Simulation summary

Calculations on MnCo$_{4}$Pd [P2/m] with PET-OMat-S (machine-learned potential) yield a lowest optical phonon at the zone centre (negative if imaginary) of 78.81 cm⁻¹.
Calculations on Mg$_{3}$Mn$_{3}$Se$_{4}$Te$_{2}$ [P3m1] (+2% (0001) biaxial strain) with DFT-PBEsol (remark: not the ground state) yield a lowest optical phonon at the zone centre (negative if imaginary) of 22.31 cm⁻¹.
In the lab, unstrained MgTiO3 (geikielite (hexagonal), R-3) shows a refractive index of 2.19 (mean index). Calculations on ilmenite-type MgTiO$_{3}$ (+2% (11-20) biaxial strain) with DFT (r2SCAN) yield a lowest optical phonon at the zone centre (negative if imaginary) of 213.7 cm⁻¹, a mean electronic relative permittivity of 4.363 and a long-wavelength refractive index (mean over directions) of 2.089.
With DFT-PBEsol, we obtain for Mg5S4Te [R3m] a lowest optical phonon at the zone centre (negative if imaginary) of 32.09 cm⁻¹.
With DFT (r2SCAN), we obtain for NiAs-type TiSe (+2% (11-20) biaxial strain) a lowest optical phonon at the zone centre (negative if imaginary) of 161.1 cm⁻¹.
With MACE-MPA-0 (machine-learned potential), we obtain for Ni2Sn3 [P-3m1] a lowest optical phonon at the zone centre (negative if imaginary) of 56.19 cm⁻¹.
With DFT-PBEsol, we obtain for MgZn$_{4}$ [I4/m] a lowest optical phonon at the zone centre (negative if imaginary) of 84.24 cm⁻¹, a resistivity from phonons at 300 K (in the basal plane) of 8.845 μΩ cm, a resistivity from phonons at 300 K (along c) of 9.374 μΩ cm, an electron-phonon coupling constant λ of 0.722 and an electrons' mean free path at 300 K of 8.510 nm.
Calculations on TiVW [P3m1] with DFT-PBEsol yield a lowest optical phonon at the zone centre (negative if imaginary) of 162.9 cm⁻¹, a resistivity from phonons at 300 K (in the basal plane) of 29.18 μΩ cm, a resistivity from phonons at 300 K (along c) of 23.61 μΩ cm, an electron-phonon coupling constant λ of 0.733 and an electrons' mean free path at 300 K of 3.360 nm.
With DFT-PBEsol, we obtain for Mg4HgS5 [R3m] a lowest optical phonon at the zone centre (negative if imaginary) of 27.18 cm⁻¹.
Calculations on TiSi4C5 [I-4] (+3.6% biaxial strain in the (001) plane, other dimensions held) with DFT-PBEsol yield a lowest optical phonon at the zone centre (negative if imaginary) of 278.9 cm⁻¹, a mean electronic relative permittivity of 10.03, a long-wavelength refractive index (mean over directions) of 3.167 and a birefringence (extraordinary less ordinary index) of -0.036.
With DFT (r2SCAN), we obtain for Y$_{6}$P$_{3}$TeS$_{2}$ [C2/m] a lowest optical phonon at the zone centre (negative if imaginary) of 98.40 cm⁻¹.
With DFT (r2SCAN), we obtain for TiPt6Pd [P4/mmm] (-2% biaxial strain in the (001) plane) a lowest optical phonon at the zone centre (negative if imaginary) of 83.18 cm⁻¹.